Calculated properties

TiN(111), with a full layer of O in the places of the next N, and H on one O in three, reaction O-H* + MoCp2H2 → O-MoH2(C5H5)* + CpH (MoCp2H2 = bis(cyclopentadienyl)dihydridomolybdenum), 0.93 nm² cell
functional: rev-vdW-DF2//r2SCAN+rVV10
remark: not checked against measurements
ΔE_rxn (separated reactants → separated products): 0.56 eV

near-interfacial N-DB (backed by 2 Si, F added) in the Si4O5N2/Si(001) stack, 3.7 Å into the amorphous Si4O5N2 from interface 2
functional: HSE06
remark: one site in one model
total spin magnetization in charge state 0: 0.00 μ_B
closest-neighbor bond length of the F atom, to N, charge state 0: 1.43 Å
IAO charge of the F atom, charge state 0: -0.24 e